DFT results

r²SCAN gives an In atom (with a share of the trapped electrons; neighbours O at 2.16, 2.23, 2.25, 2.37 and 2.56 Å; nearest metal Zn at 2.91 Å; 3.02 Å from the defect) at interstitial H (charge -1; as a hydroxyl; nearest metals In at 2.4 Å, In at 2.5 Å, Zn at 2.6 Å, Zn at 2.8 Å and In at 3.0 Å) in amorphous indium zinc oxide with an atomic In:Zn ratio of 1:3 (remark: such values missed their lab check, which had only other elements; a learned potential made the glass; it may ionize in a larger cell; metals trap two of the electrons, and in HSE06 such forms are almost never as stable as charge +1) a nuclear quadrupole interaction constant C_Q(¹¹⁵In) of 121 MHz and an asymmetry parameter η of the electric field gradient tensor of 0.37.
LAK on r2SCAN geometries gives an In atom (bonded to 7 O; to 6 O without the defect; 2.60 Å from the defect) at interstitial H (charge -1; as a hydroxyl; nearest metals In at 2.6 Å, In at 2.6 Å, In at 2.6 Å, Ga at 2.8 Å and In at 2.9 Å) in amorphous indium gallium oxide with an atomic In:Ga ratio of 2:1 (remark: such values missed their lab check, which had only other elements; a learned potential made the glass; it may ionize in a larger cell; metals trap two of the electrons, and in HSE06 such forms are almost never as stable as charge +1) a nuclear quadrupole interaction constant C_Q(¹¹⁵In) of -148 MHz.
r²SCAN predicts that an In atom (bonded to 6 O at 2.05 to 2.28 Å) in amorphous In-Zn oxide (In:Zn = 5:1) (defect-free, quenched sample 6) (remark: such values missed their lab check, which had only other elements; a learned potential made the glass) has a nuclear quadrupole interaction constant C_Q(¹¹⁵In) of 186 MHz and an asymmetry parameter η of the electric field gradient tensor of 0.73.
r²SCAN predicts that an In atom (bonded to 6 O; 3.90 Å from the defect) at interstitial H (charge -1; as a hydroxyl; nearest metals Ga at 2.4 Å, Zn at 2.5 Å, In at 2.6 Å, In at 2.8 Å and In at 2.9 Å) in In-Ga-Zn oxide (amorphous, 3:1:1 metal atomic ratio) (remark: such values missed their lab check, which had only other elements; a learned potential made the glass; it may ionize in a larger cell; metals trap two of the electrons, and in HSE06 such forms are almost never as stable as charge +1; includes a lasting rearrangement of the glass) has a nuclear quadrupole interaction constant C_Q(¹¹⁵In) of 136 MHz and an asymmetry parameter η of the electric field gradient tensor of 0.33.
r²SCAN predicts that an In atom (bonded to 6 O at 2.09 to 2.37 Å) (the higher in coupling of 2 such) in In2O3 with an amorphous structure (pristine, quenched model 7) (remark: such values missed their lab check, which had only other elements; a learned potential made the glass) has a nuclear quadrupole interaction constant C_Q(¹¹⁵In) of -224 MHz and an asymmetry parameter η of the electric field gradient tensor of 0.50.
r²SCAN predicts that an In atom (bonded to 5 O at 2.06 to 2.45 Å) in In-Ga-Zn oxide (amorphous, 10:1:1 metal atomic ratio) (pristine, quenched model 6) (remark: such values missed their lab check, which had only other elements; a learned potential made the glass) has a nuclear quadrupole interaction constant C_Q(¹¹⁵In) of 151 MHz and an asymmetry parameter η of the electric field gradient tensor of 0.71.
LAK on r2SCAN geometries gives an In atom (bonded to 4 O; to 5 O without the defect; 2.64 Å from the defect) at an O vacancy (charge +2; the missing O was bonded to 4 In; nearest metals In at 2.2 Å, In at 2.5 Å, In at 2.5 Å, In at 2.6 Å and In at 3.1 Å) in In-Ga-Zn oxide (amorphous, 4:1:1 metal atomic ratio) (remark: such values missed their lab check, which had only other elements; a learned potential made the glass) a nuclear quadrupole interaction constant C_Q(¹¹⁵In) of -274 MHz.
HSE06 on r2SCAN geometries predicts that an In atom (bonded to 5 O; 3.00 Å from the defect) at an O vacancy holding one H (charge -1; as H on metal; the missing O was bonded to 1 In and 2 Ga; nearest metals Ga at 1.9 Å, Ga at 2.0 Å, In at 2.3 Å, In at 3.0 Å and Zn at 3.5 Å) in In-Ga-Zn oxide (amorphous, 2:1:1 metal atomic ratio) (remark: such values missed their lab check, which had only other elements; a learned potential made the glass; it may ionize in a larger cell; metals trap two of the electrons, and in HSE06 such forms are almost never as stable as charge +1) has a nuclear quadrupole interaction constant C_Q(¹¹⁵In) of 166 MHz.
LAK on r2SCAN geometries gives an In atom (bonded to 6 O; 2.98 Å from the defect) at interstitial H (charge +1; as a hydroxyl; nearest metals Ga at 2.3 Å, In at 2.6 Å, In at 2.6 Å, Ga at 2.7 Å and Ga at 2.7 Å) in amorphous indium gallium oxide with an atomic In:Ga ratio of 1:2 (remark: such values missed their lab check, which had only other elements; a learned potential made the glass) a nuclear quadrupole interaction constant C_Q(¹¹⁵In) of -320 MHz.
r²SCAN predicts that an In atom (bonded to 5 O; 3.03 Å from the defect) at an O vacancy holding one H (charge +1; as H on metal; the missing O was bonded to 3 In and 1 Ga; nearest metals In at 2.5 Å, In at 2.5 Å, In at 2.7 Å, Ga at 2.7 Å and In at 3.0 Å) in amorphous indium gallium oxide with an atomic In:Ga ratio of 1:1 (remark: such values missed their lab check, which had only other elements; a learned potential made the glass; includes a lasting rearrangement of the glass) has a nuclear quadrupole interaction constant C_Q(¹¹⁵In) of -125 MHz and an asymmetry parameter η of the electric field gradient tensor of 0.89.
LAK on r2SCAN geometries gives an In atom (neighbours O at 2.04, 2.07, 2.12, 2.28 and 2.45 Å; nearest metal In at 3.19 Å; 2.77 Å from the defect) at interstitial H (charge +1; as a hydroxyl; nearest metals Zn at 2.5 Å, Zn at 2.6 Å, In at 2.8 Å, In at 2.8 Å and In at 3.2 Å) in In-Ga-Zn oxide (amorphous, 2:1:2 metal atomic ratio) (remark: such values missed their lab check, which had only other elements; a learned potential made the glass; includes a lasting rearrangement of the glass) a nuclear quadrupole interaction constant C_Q(¹¹⁵In) of -375 MHz and an asymmetry parameter η of the electric field gradient tensor of 0.65.
LAK on r2SCAN geometries gives an In atom (neighbours O at 2.11, 2.11, 2.12, 2.18 and 2.18 Å; nearest metal Zn at 3.02 Å; 2.19 Å from the defect) at an O vacancy (charge +2; the missing O was bonded to 2 In and 2 Zn; nearest metals Zn at 2.1 Å, In at 2.2 Å, In at 2.3 Å, Zn at 2.4 Å and Zn at 3.2 Å) in In-Ga-Zn oxide (amorphous, 5:1:6 metal atomic ratio) (remark: such values missed their lab check, which had only other elements; a learned potential made the glass) a nuclear quadrupole interaction constant C_Q(¹¹⁵In) of 239 MHz and an asymmetry parameter η of the electric field gradient tensor of 0.67.
LAK on r2SCAN geometries predicts that an In atom (bonded to 4 O; to 6 O without the defect; 2.64 Å from the defect) at an O vacancy with two H 4.1 and 4.2 Å away (charge 0; as two H on metals; the missing O was bonded to 4 In; the metals nearest to the vacant site are In at 2.3 Å, In at 2.6 Å, In at 2.6 Å, In at 2.8 Å and Zn at 3.0 Å) in amorphous indium zinc oxide with an atomic In:Zn ratio of 1:2 (remark: such values missed their lab check, which had only other elements; a learned potential made the glass) has a nuclear quadrupole interaction constant C_Q(¹¹⁵In) of 239 MHz.
r²SCAN predicts that an In atom (bonded to 6 O at 2.13 to 2.28 Å) in In-Ga-Zn oxide (amorphous, 3:2:1 metal atomic ratio) (pristine, quenched model 3) (remark: such values missed their lab check, which had only other elements; a learned potential made the glass) has a nuclear quadrupole interaction constant C_Q(¹¹⁵In) of -106 MHz and an asymmetry parameter η of the electric field gradient tensor of 0.81.
LAK on r2SCAN geometries predicts that an In atom (bonded to 5 O; 2.83 Å from the defect) at an O vacancy with one H 3.4 Å away (charge -1; as H on metal; the missing O was bonded to 2 Ga and 2 Zn; the metals nearest to the vacant site are Zn at 1.3 Å, Zn at 1.6 Å, Ga at 2.3 Å, In at 2.8 Å and Ga at 3.2 Å) in amorphous InGaZnO4 (cooled at 3 K/ps) (remark: such values missed their lab check, which had only other elements; a learned potential made the glass; it may ionize in a larger cell; metals trap two of the electrons, and in HSE06 such forms are almost never as stable as charge +1; the sign means little, as η is near 1) has a nuclear quadrupole interaction constant C_Q(¹¹⁵In) of -141 MHz.
LAK on r2SCAN geometries predicts that an In atom (bonded to 6 O; 3.80 Å from the defect) at interstitial H (charge -1; as H on metal; nearest metals Zn at 1.6 Å, Zn at 1.7 Å, In at 2.9 Å, In at 3.3 Å and Zn at 3.6 Å) in amorphous indium zinc oxide with an atomic In:Zn ratio of 2:1 (remark: such values missed their lab check, which had only other elements; a learned potential made the glass; usually not the lowest form at this charge; includes a lasting rearrangement of the glass) has a nuclear quadrupole interaction constant C_Q(¹¹⁵In) of 221 MHz.